Calculated properties

| compound | symmetry | system | method | remark | result |
|---|---|---|---|---|---|
| (111) face of bare iridium | - | ordered monolayer of the thiol C11H25NS (R-SH → RS* + ½ H2, R = 11-aminoundecyl), molecular coverage 4.49 nm⁻², 2 per periodic cell | r2SCAN+rVV10 on rev-vdW-DF2 geometries | not checked against measurements; a thicker slab probably binds a little more strongly | grafting energy per molecule from the vapour onto the ungrafted surface (favourable when negative) -2.89 eV |
| missing oxygen atom near the interface of o-HfO<sub>2</sub>(100) on a-Al<sub>2</sub>O<sub>3</sub> | - | 1.9 Å into the amorphous Al2O3 from interface 2, at a site bonded to 3 Al, Fermi level at the VBM of orthorhombic HfO2, against O2 molecules | HISS | one site in one model; a lower structure may be missing; not checked against measurements | ΔE<sub>f</sub>, charge state +2 -2.02 eV |
| antipolar Pbca phase of ZrO<sub>2</sub> with La and V substituted on 3.12% and 3.12% of the cation sites, respectively | - | zero stress, one Zr<sub>30</sub>LaVO<sub>64</sub> special quasirandom structure (SQS) | r2SCAN+rVV10 | not checked against measurements | calculated band gap (counting any defect levels) 2.0 eV |
| cubic NiAl | Pm-3m | vacancy-mediated migration of Os, Ni-site substitutional–vacancy pair, vacancy also on the Ni site | optB86b-vdW on r2SCAN geometries | not checked against measurements | impurity–vacancy binding energy (positive if attractive) 0.04 eV |
| amorphous Al2O3 with 7.2 F per nm² | - | surface Al atom (bonded to F and 3 O, and to C of the adsorbate; 1.4 Å below the adsorbate-free surface's top heavy atom) beside intact adsorbed GaEt3, coverage 0.90 per nm² | PBEsol ΔSCF on r2SCAN+rVV10 geometries | its lab check passed, but had no case like this; one small patch, and a learned potential made the glass; the surface is metastable, as it has a lower form; its calibration, in a metal, may not carry over; a bond of the surface opens | E<sub>B</sub>(Al 2p3/2) (adsorbate-free surface E<sub>vac</sub> = 0, calibrated to one experimental line) 81.36 eV |
| β-Si<sub>3</sub>N<sub>4</sub>(10-10) (NH<sub>2</sub>: 4.5 nm⁻², NH: 4.5 nm⁻²) | - | band of the symmetric N-H stretch of hydrogen-bonded NH2 bonded to Si (4 modes per cell) at the reacting site before the step N-H* + Hf(NMe2)4 → N-Hf(NMe2)3* + HNMe2, 1.3 nm² per periodic cell | rev-vdW-DF2 | not checked against measurements | out-of-plane IR intensity per cell 8.6 km/mol |
| tetragonal Ru<sub>2</sub>Al<sub>3</sub> | I4/mmm | Hf at the Al position, lowest-energy inequivalent site | optB86b-vdW on r2SCAN geometries | not checked against measurements | solution energy of Hf relative to bulk Hf and bulk Al -0.38 eV |
| cubic TiN | Fm-3m | densely packed B-step with triangular microfacets on the Ti termination of the (111) surface, (553) vicinal, unreconstructed one-layer step, 11.2 Å wide terraces, PBEsol lowest-energy edge termination at midpoint chemical potentials, least-coordinated Ti having 3 neighbours, Δn(N) = +0.67 per period vs. bulk and terraces | RPBE on rescaled PBEsol geometries | such dipoles came out smaller than the few measured ones | step dipole per period along the edge (positive values lower the work function) 0.410 D |
| Ge4Se3S | P-1 | Cd on Ge's site, an ordered alloy, on the 2i site with 1 S + 2 Se neighbours at a mean 2.53 Å | DD-RSH-CAM | a charge may not be stable | trap level E<sub>t</sub> − E<sub>v</sub> (2-/0) 1.22 eV; trap depth E<sub>c</sub> − E<sub>t</sub> (2-/0) 0.19 eV |
| vapor-phase conversion of SiHCl<sub>3</sub> and GeH<sub>3</sub> into SiHCl<sub>2</sub> and GeH<sub>3</sub>Cl by an abstraction mechanism | - | - | PW6B95-D3(BJ)//ωB97X-D3(BJ) | - | ΔH of reaction at 298 K 47.5 kJ mol⁻¹ |
| a shorted capacitor of polar (Pca21) ZrO2 (001) between W(110) electrodes | - | 8 cation planes thick, bcc W strained to fit the film, abrupt single-domain model, polarization counted from cubic fluorite, with 1/2 F added for each outermost cation at its top interface, polarized toward the top interface | RPBE on r2SCAN+rVV10 geometries | not checked against measurements | out-of-plane electric field in the film (negative when opposite to the polarization) 0.9 MV/cm |
| amorphous InGaZnO<sub>4</sub> surface carrying 6.9 × 10¹⁴ OH/cm² | - | band of the bend of OH bonded to Ga and In (the highest in wavenumber of 4 such; one mode per cell) at the reacting site before the step O-H* + O-WF5* → (O)2WF4* + HF (earlier: WF6 binds at O-H and loses F as HF), 1.2 nm² per periodic cell | rev-vdW-DF2 | such values missed their lab check in r2SCAN+rVV10; one small patch, and a learned potential made the glass | wave number (harmonic) 1103 1/cm |
| tetragonal ordered Ga<sub>0.5</sub>Al<sub>0.5</sub>Sb | P-4m2 | Cl at the Sb position, chemically ordered alloy | HSE | spin-orbit coupling matters here, and is left out | trap level E<sub>t</sub> − E<sub>v</sub> (0/2+) 0.67 eV; trap depth E<sub>c</sub> − E<sub>t</sub> (0/2+) 0.42 eV |
| F-modified Mo(110) (4.8 F nm⁻² added to the bare surface) | - | recoil ejection of MoF2 from the surface, collective kick of the MoF<sub>2</sub> unit (shared ligands in) along the surface normal, outward, 10 Mo–Mo and 4 F–Mo bonds to the surface, Mo at −1.37 Å relative to the highest atom, 0.84 nm² cell, 0 K, one 10.04 eV trajectory | r2SCAN molecular dynamics | - | largest slab-atom displacement at the moment the ejected MoF<sub>2</sub> comes clear 0.21 Å |
| ZnEt2 adsorbed on bare anatase TiO2(001) | - | coverage 0.78 × 10¹⁴ cm⁻², molecular state | r2SCAN+rVV10 | the real surface's reconstruction is left out; the surface is metastable, as it has a lower form; at best metastable, as a reacted form is lower in r2SCAN+rVV10; a bond of the surface opens | E<sub>def</sub>,surf 0.90 eV; adsorbate preparation energy 1.47 eV; interaction energy between the deformed adsorbate and the deformed surface -4.01 eV; nonlocal dispersion contribution to the adsorption energy -0.44 eV |
| polar o-Hf<sub>0.5</sub>Zr<sub>0.5</sub>O<sub>2</sub> co-doped with cation-site Gd (12.5%) and anion-site F (6.25%) | - | zero stress, one Hf<sub>14</sub>Zr<sub>14</sub>Gd<sub>4</sub>O<sub>60</sub>F<sub>4</sub> special quasirandom structure (SQS) | HSE | not checked against measurements | a 5.300 Å; b 5.099 Å; c 5.140 Å |
| m-HfO<sub>2</sub> | - | Ta–La defect pair (Ta<sub>Hf</sub>–La<sub>Hf</sub>), charge -1, spin 1/2, about C1 symmetry, nucleus: Hf with 7 O at 2.05 to 2.23 Å, 3.39 Å from the atom with the most spin | r2SCAN on HSE06 geometries | hardly checked against measurements for such a metal; the isotropic part lacks core polarization | Hf-177 isotropic HFCC 21.3 MHz; ¹⁷⁷Hf anisotropic hyperfine parameter b (A∥ = a + 2b) -0.33 MHz |
| adsorbate-free hexagonal La<sub>2</sub>O<sub>3</sub>(0001) | - | etch step CHF3(g) → CHF2 (on 1 La and 1 O) + F (on 3 La), with the surface's La-O formed (CHF3 breaking its C-F bond), A<sub>cell</sub> = 1.20 nm² | r2SCAN+rVV10 | - | highest occupied orbital energy of the initial slab on the absolute vacuum scale -5.80 eV; E<sub>LUMO</sub> (slab, before reaction, vs. vacuum) -1.34 eV; change in the slab's outward dipole per simulation cell on going from the unreacted surface to the saddle point 0.08 e Å |
| a free-standing (101) film of 6 cation layers cut from tetragonal (P42/nmc) HfO2 | - | indexed on a 3.6 × 3.6 × 5.2 Å cell, with 2 H2O taken up on each face, doped with 2 La for Hf and 1 O vacancy per 45 Å² cell, dopants in the second cation layer at the face with the lower vacuum level before doping | r2SCAN+rVV10 | not checked against measurements; sensitive to the arrangement of H | doping-induced change in the work function difference between faces (initially higher vacuum-level face minus initially lower) 0.20 eV |
| a free-standing (100) film of 6 cation layers cut from antipolar orthorhombic (Pbca) ZrO2 | - | indexed on a 10.1 × 5.3 × 5.1 Å cell, at -3% biaxial strain, bare | HSE06 on r2SCAN+rVV10 geometries | not checked against measurements; it may have no barrier to the lower form; only metastable; the k-mesh can miss a band edge | ionisation energy I measured to the upper of the slab's two vacuum levels 8.39 eV; ionization potential (IP) at the face with the lower vacuum level 8.35 eV; electron affinity E<sub>ea</sub> of the termination with the higher vacuum energy 3.42 eV; lower-vacuum-level-side electron affinity 3.38 eV |
| cubic Y2O3 | Ia-3 | Ge on Y's site next to Si on Y's site, charge 0, on the Y site with 6 O at 2.25 to 2.33 Å and the Y site with 6 O at 2.28 Å, atom: Si with 4 O at 1.65 to 1.69 Å, part of the defect | HSE06 ΔSCF on r2SCAN geometries | such values missed their lab check; the frozen core may make Si's shifts 10 to 20% too large | Si 2p core-level shift with respect to Si_Y in the +1 charge state -0.46 eV |
| vapor-phase ligand metathesis of PtF<sub>6</sub> with AlI<sub>3</sub> giving PtF<sub>5</sub>I and AlFI<sub>2</sub> | - | - | PW6B95-D3(BJ) on a saddle from the learned potential OrbMol-v2 | not checked against measurements; DFT didn't confirm this saddle; strong spin-orbit coupling is left out | E(TS) − E(separated reactants), triplet path -233.6 kJ mol⁻¹ |
| amorphous In-Ga-Zn oxide (In:Ga:Zn = 1:2:1) | - | O atom (bonded to 1 In and 2 Ga at 1.92 to 2.07 Å), defect-free, quenched sample 8 | r2SCAN with semicore states | such values missed their lab check; a learned potential made the glass | ¹⁷O C_Q 5.34 MHz |
| In-Ga-Zn oxide (amorphous, 1:1:2 metal atomic ratio) | - | O atom (bonded to 1 In, 1 Ga and 2 Zn; 2.65 Å from the defect) at an O vacancy with one H 3.1 Å away (charge -1; as H on metal; the missing O was bonded to 1 In, 1 Ga and 2 Zn; the metals nearest to the vacant site are In at 1.7 Å, In at 2.1 Å, Zn at 2.2 Å, Ga at 2.7 Å and Zn at 3.2 Å) | HSE06 on r2SCAN geometries | such values missed their lab check; a learned potential made the glass; metals trap two of the electrons, and in HSE06 such forms are almost never as stable as charge +1; includes a lasting rearrangement of the glass | ¹⁷O C_Q 3.36 MHz |
| In-Ga-Zn oxide (amorphous, 2:1:3 metal atomic ratio) | - | O atom (bonded to 1 Ga and 2 Zn; 2.93 Å from the defect) at an O vacancy with one H 2.2 Å away (charge -1; as H on metal; the missing O was bonded to 1 Ga and 2 Zn; the metals nearest to the vacant site are In at 1.6 Å, In at 1.8 Å, Ga at 2.5 Å, Zn at 2.6 Å and Zn at 3.2 Å) | r²SCAN | such values missed their lab check; a learned potential made the glass; the structure isn't a minimum in HSE06; metals trap two of the electrons, and in HSE06 such forms are almost never as stable as charge +1; includes a lasting rearrangement of the glass | ¹⁷O C_Q 4.01 MHz; η<sub>Q</sub> 0.47 |
| ScAl | Pm-3m | interstitial B, most stable site, B next to 2 Al and 4 Sc, B taken from B2H6 with release of H2 | r2SCAN+rVV10 on rescaled r2SCAN geometries | not checked against measurements | E<sub>sol</sub> (no ZPE) 1.02 eV; energy of dissolution (r2SCAN ZPVE included) 0.70 eV |
| bare W(110) | - | band of the C-H stretch of CH bonded to two C and W (mixed with the C-H stretch of CH bonded to two C and two W; 2 modes per cell) at the reacting site after the step RuCp2 → Ru(C5H5)* + C5H5*, 1.1 nm² cell | GGA-PBEsol | not checked against measurements; the product may have lower forms | out-of-plane IR intensity per cell 0.7 km/mol |
| HfZrO4 | Pc | C on O's site, on the O site with 2 Hf + 2 Zr neighbours at a mean 2.19 Å, net spin 1 μB at charge -1 and 0 μB at charge -2 | r²SCAN | one charge is never the lowest (negative U); such values missed their lab check | emission bandwidth at 0 K for electron capture by a center of charge -1 0.49 eV |
| reaction Co(CH3C(CH2)CH3)(tmeda)Cl* → Co(tmeda)Cl* + CH3C(CH2)CH3* on Al/Co-terminated CoAl(110) | - | tmeda: tetramethylethylenediamine | optB88-vdW//rev-vdW-DF2 | the same calculation in rev-vdW-DF2 missed its lab check; a bond is so stretched that an adsorbate may be little more than its pieces | intrinsic activation energy of the surface step, from the adsorbed reactant 0.64 eV |
| 6-atom Sn nanocluster on the Si(100)-(2×1) surface whose dimer atoms are each terminated by one H | - | lowest-energy structure found, unreacted with the surface | GGA-PBEsol | the same calculation in r2SCAN+rVV10 missed its lab check; the intact adatom is only metastable | E<sub>b</sub>/n relative to isolated adatoms (positive = attractive) 1.35 eV |
| In-Ga-Zn oxide (amorphous, 2:3:1 metal atomic ratio) | - | O atom (bonded to 3 Ga at 1.84 to 1.97 Å), non-defective cell, melt-quench realization 4 | r2SCAN with semicore states | such values missed their lab check; a learned potential made the glass | ¹⁷O C_Q 5.29 MHz |
| orthorhombic RhSi | Pnma | freestanding 0.46-nm-thick (010)-oriented thin film, 3-layer slab at 300 K, current in the [001] direction | RPBE on rescaled r2SCAN geometries | not checked against measurements; functionals differ widely on its moments | ballistic Landauer conductance per width 3.51 G₀/nm; ballistic conductance normalised to cross-sectional area 0.580 ×10¹⁵ S/m²; bulk-normalized ballistic conductance per area 2.55; conductivity ratio σ/σ<sub>bulk</sub> assuming equal, constant relaxation times 2.62; majority-spin ballistic conductance fraction G<sub>maj</sub>/(G<sub>maj</sub> + G<sub>min</sub>) 55 % |